Simulation summary

We ran RPBE-D3//r2SCAN+rVV10 on SiH2Cl2 adsorbed on fluorinated rutile SnO2(110) with 4.7 terminal and 4.7 bridging F per nm² (coverage 0.78 per nm², reacted: split into SiF2Cl2 (with F2 from the surface, unbound) and H2 (unbound), 2 Si-H bonds opened and 1 H-H bond formed) (remark: not checked against measurements; electrons probably enter the slab's conduction band, so it's sensitive to the cell and method; depends on the slab's thickness; other products may be lower) and found that its energy of reactive adsorption from the gas phase, negative for exothermic adsorption is -2.28 eV.
We ran r2SCAN on HSE06 geometries on a hydrogen interstitial neighboring a hydrogen interstitial (H_i–H_i) in α-quartz SiO2 (charge -1, spin 1/2, about C2 symmetry, nucleus: Si with 4 O at 1.58 to 1.63 Å, 2.71 Å from the atom with the most spin, mean of 2 alike) (remark: this charge is never the stable one) and found that its atomic spin population (Voronoi partitioning) is 0.002 electrons.
We ran rev-vdW-DF2//r2SCAN+rVV10 on the etch step *WO + *F → WOF(g) (the W is an adatom, and takes F from the terrace) on W(110) with 0.9 F/nm² on the terrace (1.13 nm² cell) (remark: not checked against measurements; the open-shell product is less sure) and found that its ΔE_rxn including desorption of the products is 5.33 eV and its E_des of the gaseous product is 6.35 eV.
When an ordered monolayer of the phosphonic acid C11H23O3P (R-PO(OH)2 → RPO3H* + ½ H2, R = undec-10-enyl) on clean Mo(110) (4.77 molecules per nm², 1 per cell) is calculated with BEEF-vdW on rev-vdW-DF2 geometries (remark: not checked against measurements), the SAM formation energy per molecule vs the unfunctionalized surface and gas-phase precursor (negative if exothermic) is -2.99 eV and the WF of the uncoated surface is 4.79 eV.
We ran HSE06 on r2SCAN geometries on an O atom (neighbours Ga at 1.94 Å (which has 3 O), Ga at 1.94 Å (4 O), Zn at 2.17 Å (4 O), In at 2.27 Å (4 O); 2.7 Å from the defect) at an O vacancy holding one H (charge +1; as H on metal; the missing O was bonded to 1 In and 2 Ga; nearest metals Ga at 1.8 Å, Ga at 1.8 Å, In at 2.2 Å, Zn at 3.4 Å and In at 3.4 Å) in amorphous InGaZnO4 of low density (5.53 g/cm³) (remark: such values missed their lab check; a learned potential made the glass) and found that its oxygen-17 quadrupolar coupling C_Q is -3.21 MHz and its electric field gradient asymmetry parameter is 0.59.
When CH3Cl(ads) → CH3(ads) + Cl(ads) on Al-terminated θ-phase CuAl2(001) is calculated with optB88-vdW//rev-vdW-DF2 (remark: not checked against measurements), the energy change of the surface reaction, each species adsorbed on its own is -2.09 eV.
We ran r2SCAN+rVV10 on C2H4 adsorbed on Ru(0001), with a full layer of H in fcc hollows (coverage 0.99 per nm², intact) (remark: not checked against measurements) and found that its adsorption energy, defined as E(adsorbate/surface) − E(surface) − E(free adsorbate) is -0.23 eV.
We ran GGA-PBEsol on the clean RuO2(110) surface with an adsorbed Rh_6 cluster (lowest form found, unreacted with the surface) (remark: the same calculation in r2SCAN+rVV10 missed its lab check; includes a change of the slab's own moment; the slab's magnetism may be an artefact) and found that its cluster binding energy per atom vs. separated adatoms on the surface (positive = bound) is 1.20 eV and its energy required to detach a single atom from the cluster onto the bare surface as an isolated adatom is 1.01 eV.
We ran transition-state theory on r2SCAN+rVV10 on the reaction O-Hf(C5H5)(NMe2)2* + H2O → O-Hf(C5H5)(NMe2)(OH)* + HNMe2 (co-reactant's ligand exchange; following O-H* + HfCp(NMe2)3 → O-Hf(C5H5)(NMe2)2* + HNMe2; the grafted Hf is bonded to two O and one OH of the surface) on hydroxylated HfO2 (monoclinic) (001), 7.6 bridging OH/nm^2 (1.06 nm² cell) (remark: this method missed its lab check on barriers; a higher saddle may lie on the way; the barrier may be largely the molecule's release from another site) and found that its log rate (base 10, s⁻¹ per free site) with the gas at 1 Torr as the initial state, at 200 °C is 2.1, its log rate (base 10, s⁻¹ per free site) with the gas at 1 Torr as the initial state, at 300 °C is 2.1, its log rate (base 10, s⁻¹ per free site) with the gas at 1 Torr as the initial state, at 400 °C is 2.0, its log10[k(100 °C)/s⁻¹], starting from the adsorbed state is 1.0, its log10[k(200 °C)/s⁻¹], starting from the adsorbed state is 3.5 and its log10[k(300 °C)/s⁻¹], starting from the adsorbed state is 5.1.
We ran transition-state theory on HSE06-D3(BJ)//r2SCAN+rVV10 on the etch step (*Si)SiHCl2 + HF(g) + H2O(g) → *SiH + H2O(g) + SiHCl2F(g) (HF breaking the last Si-Si back bond, with H2O as the proton's relay) on slab of Si(111) whose top-layer atoms are each capped with one H (1.15 nm² cell) (remark: r2SCAN+rVV10 missed its lab check on barriers; a lower path may exist) and found that its log base 10 of the per-second reaction rate constant of the adsorbed species at 25 °C is -24.6, its log base 10 of the per-second reaction rate constant of the adsorbed species at 250 °C is -9.5 and its log base 10 of the per-second reaction rate constant of the adsorbed species at 600 °C is -1.6.
When an In atom (bonded to 6 O; to 5 O without the defect; 3.35 Å from the defect) at an O vacancy (charge +2; the missing O was bonded to 2 In and 1 Zn; nearest metals Zn at 2.0 Å, In at 2.3 Å, In at 2.6 Å, Ga at 3.2 Å and Zn at 3.3 Å) in amorphous multicomponent oxide with In, Ga and Zn cations in a mole ratio of 3:1:2 is calculated with HSE06 on r2SCAN geometries (remark: such values missed their lab check, which had only other elements; a learned potential made the glass), the ¹¹⁵In nuclear quadrupole coupling constant (C_Q) is 312 MHz.
When tantalum-site carbon (C_Ta) in orthorhombic Ta3N5 (on the 8f site with 6 N neighbours at a mean 2.09 Å) is calculated with r²SCAN, the nearest-neighbour C–N distance, charge state +3 is 1.45 Å, the carbon displacement from the lattice site in the +3 charge state is 0.73 Å, the nearest-neighbour C–N distance, charge state -1 is 1.37 Å and the carbon displacement from the lattice site in the -1 charge state is 1.08 Å.
When a hydrogen interstitial neighboring an oxygen vacancy (H_i–V_O) in HfZrO4 (No. 7) (polar orthorhombic phase, Hf and Zr in alternate (001) planes, charge -2, spin 1/2, on the O site with 1 Hf and 2 Zr at a mean 2.11 Å, about C1 symmetry, nucleus: Hf with 7 O at 2.02 to 2.28 Å, 3.39 Å from the atom with the most spin) is calculated with r2SCAN on HSE06 geometries, the atomic spin population (Voronoi partitioning) is -0.013 electrons.
When the reaction CCCHCHCHCO* → CCHCHCHCC* + O* on Cu(111) is calculated with rev-vdW-DF2 (remark: this method missed its lab check), the forward activation barrier from the adsorbed reactant is 1.17 eV.
We ran GGA-PBEsol on randomly distributed substitutional O on N sites in Mo2N (No. 141) (3.1 per 100 lattice sites, or 9% of the N sites) (remark: the perfect host distorts too; even the perfect host changes shape in PBEsol, so it may not keep this structure) and found that its density of states at the Fermi level is 0.60 states/(eV atom).
We ran DFT-LDA on Hf0.5Zr0.5O2 in the polar orthorhombic Pca2_1 structure with Al replacing 6.25% and Ce replacing 3.12% of the cations, charge-balanced by vacancies on 1.56% of the O sites (stress-free, one quasi-random Zr15Hf14Al2CeO63 cell, single domain, axis 1 the long one and 3 along the polarization as counted from fluorite) (remark: not checked against measurements) and found that its piezoelectric strain constant d33 is -5.2 pm/V, its piezoelectric strain constant d31 is 0.8 pm/V, its piezoelectric strain constant d32 is -3.8 pm/V, its piezoelectric strain constant d15 is 0.3 pm/V, its piezoelectric strain constant d24 is 13.8 pm/V and its substrate-clamped piezoelectric response d33,f along c is -6.16 pm/V.